Q: What does DFT (r2SCAN) give for SiSeO (P31)?
A: The directional harmonic mean hole mass ⟨1/mh*⟩⁻¹ is 0.959 m_0, the VRH shear modulus G is 29.51 GPa, the Young's modulus E in the Hill approximation is 73.39 GPa, the C11 is 76.05 GPa and the C12 is 26.93 GPa.

Q: What does TASK give for Cu4Hf2Se5S (Pm)?
A: The directional harmonic mean hole mass ⟨1/mh*⟩⁻¹ is 0.436 m_0 and the median optical transition energy is 4.497 eV.

Task: estimate the DFT (PBEsol) result for Mg2MnCdSeTe3 (Pm) (using the Mg2CdHgSeTe3 cell parameters).
Answer: directional harmonic mean hole mass ⟨1/mh*⟩⁻¹ 0.389 m_0 and maximum spin magnetic moment on a single atom 4.144 μB

Task: estimate the DFT (r2SCAN) result for CsAg2AuS2 (C2/c).
Answer: directional harmonic mean hole mass ⟨1/mh*⟩⁻¹ 0.576 m_0

Q: What does revTPSS give for Ba2AgSbO6 (I4/m) (uniaxial ε_[001] = +2.4%, ε⊥ = 0) (remark: doubtful)?
A: The directional harmonic mean hole mass ⟨1/mh*⟩⁻¹ is 2.613 m_0.

Q: What does SG4 give for Zn4SeTe2S (Cm) (uniaxial ε_[001] = +1.6%, ε⊥ = 0)?
A: The directional harmonic mean hole mass ⟨1/mh*⟩⁻¹ is 0.250 m_0, the strain energy is 1.525 meV atom⁻¹ and the tension-positive uniaxial stress is 1.432 GPa.

Task: estimate the rev-vdW-DF2 result for silicon(IV) selenide (Ibam) (-1.5% [100] uniaxial strain) (remark: doubtful: it relaxed to a cell whose proportions differ from the given one's by over 8%).
Answer: directional harmonic mean hole mass ⟨1/mh*⟩⁻¹ 1.202 m_0, strain energy 0.167 meV atom⁻¹ and tension-positive uniaxial stress -0.102 GPa

Task: estimate the DFT (r2SCAN) result for LaY4AlO9 (Cm) (remark: doubtful).
Answer: directional harmonic mean hole mass ⟨1/mh*⟩⁻¹ 1.951 m_0